Simulation summary

At the optB88-vdW//rev-vdW-DF2 level, CH3C(O)2CHCO adsorbed on the Rh(100) surface (remark: the same calculation in rev-vdW-DF2 missed its lab check) shows a formation energy (against CH4(g), H2O(g) and H2(g)) of 3.97 eV. According to r2SCAN+rVV10//rev-vdW-DF2, CH3CHI adsorbed on Ir(111) precovered with 7.8 Cl per nm² (1.03 nm² cell) (remark: the same calculation in rev-vdW-DF2 missed its lab check on clean surfaces; the search may have missed a lower arrangement of the layer) has a formation energy (against CH4(g), HI(g) and H2(g)) of 1.74 eV.